* copper zinc aluminum selenide CuZn₂AlSe₄ (I-42m, tetragonal): r2SCAN total (electronic + ionic) dielectric constant 9.3
* strontium bismuth gallium sulfide Sr₂BiGaS₅ (Cmc2₁, orthorhombic): r2SCAN and r2SCAN+rVV10 (remark: signs depend on the cell's orientation) Pockels tensor component r51 -3.19 pm/V, Pockels tensor component r23 -2.86 pm/V, Pockels tensor component r33 -2.31 pm/V, Pockels tensor component r13 -1.23 pm/V, Pockels tensor component r42 -0.49 pm/V